With PBEsol, we obtain for tetragonal MgAg2SiTe4 (I-42m) an average volume per atom of 30.4 Å^3/atom. With LDA, we obtain for a neutral native W interstitial in trigonal ordered W0.75Mo0.25Se0.5Te1.5 (P3m1) (36-atom cell, from the pure elements) (remark: doubtful: it includes the strain energy of another functional's geometry) a formation energy E_f of 3.15 eV. With PBEsol, we obtain for monoclinic Sc6Se5S (C2/m) a N(E) within ~0.4 eV of E_F of 0.388 states/eV per atom, a Hill shear modulus of 50.18 GPa, a Young's modulus (Voigt–Reuss–Hill average) of 126.6 GPa, a ν (Hill average) of 0.262, a polycrystalline longitudinal sound velocity of 5.582 km/s and a polycrystalline transverse sound velocity of 3.170 km/s. Calculations on trigonal Zn3S2Se (10-10) (P31m) (11.5 Å film) with r2SCAN yield an IP of 6.25 eV. With LDA, we obtain for tetragonal Sc2ZrIn (100) (I-4m2) (8.7 Å film) (remark: doubtful: it includes the strain energy of another functional's geometry) a surface energy of 1.61 J/m^2. Calculations on orthorhombic Pb2CdS3 (Imm2) with HISS yield a calculated largest spacing between adjacent energy levels near the Fermi level of 1.546 eV and a calculated energy separation between the highest filled and lowest empty states of 1.546 eV. With mBEEF, we obtain for a Ge-on-Si substitution in hexagonal Cr5BSi3 (P63/mcm) (1 in 12) (remark: doubtful: it includes the strain energy of another functional's geometry) a substitution energy of 0.52 eV. Calculations on tetragonal RuPt5 (P4/mmm) with PBEsol yield a lowest optical-branch frequency at the BZ center (negative for an imaginary mode) of 54.40 1/cm. With r2SCAN, we obtain for a neutral vacant O site (site 4 of 4) in triclinic Mn2CuAs2O8 (P-1) (26-atom cell) a mean radial shift ⟨Δr⟩ of the defect's first neighbours (negative if inward) of -0.352 Å and a largest displacement magnitude among host-lattice atoms of 0.359 Å. With HSE06, we obtain for P substituting for Se (site 1 of 3) in Hg5ZnS3Se3 (P3m1) (1 in 9) a substitution energy of 1.50 eV. With HSE06+D3(BJ), we obtain for monoclinic ordered MoS1.25Se0.25Te0.5 (Pm) a calculated largest spacing between adjacent energy levels near the Fermi level of 0.831 eV and a calculated energy separation between the highest filled and lowest empty states of 0.831 eV. With PBEsol, we obtain for the (100) surface of Hf4VN4 (I4/m) (3.4 Å film) (remark: doubtful) a largest atomic spin magnetic moment of 1.676 Bohr magnetons.